## MgPbO2, sheet, -3% biaxial strain in its plane
PBE+D3 results
remark: doubtful
EA: 0.9 eV

## HfSSe, freestanding sheet
DFT-LDA results
EA: 5.3 eV

## PtS2, freestanding sheet
GGA-PBEsol results
EA: 4.5 eV

## BiInSTe2, sheet
DFT-LDA results
remark: doubtful
EA: 5.1 eV

## SnSSe, sheet
LDA+SOC results
remark: doubtful
EA: 5.3 eV

## MoSeTe, freestanding sheet
HSE06@PBE results
EA: 3.5 eV

## Y2Se3, freestanding sheet, in the Bi2Se3 lattice
GGA-PBE results
EA: 4.5 eV

## SbP, freestanding sheet, +3% in-plane biaxial strain
revPBE+SOC results
remark: doubtful
EA: 4.0 eV

## ZrS2, freestanding sheet, uniaxial strain of +4.8% in the sheet plane, transverse to the shortest primitive vector
r²SCAN results
EA: 5.2 eV

## GeSnS2Se2, freestanding sheet, uniaxial strain of +2.4% parallel to the shortest primitive vector
GGA-PBEsol results
EA: 5.7 eV

## BiSbSe3, freestanding sheet, uniaxial strain of -2% parallel to the shortest primitive vector
GGA-PBE results
EA: 5.0 eV

## InSe, freestanding sheet, uniaxial strain of +0.8% in the sheet plane, transverse to the shortest primitive vector
HSE06@PBE results
EA: 4.4 eV

## HfS3, freestanding sheet
HSE results
EA: 4.5 eV

## Ge2BiSb3Te8, freestanding sheet, +2.25% in-plane biaxial strain
GGA-PBE results
remark: doubtful
EA: 4.6 eV

## Ti2S3Se, freestanding sheet
r²SCAN results
EA: 5.9 eV

## BiSbSeTe2, freestanding sheet, +2% in-plane biaxial strain
GGA-PBE results
remark: doubtful
EA: 4.9 eV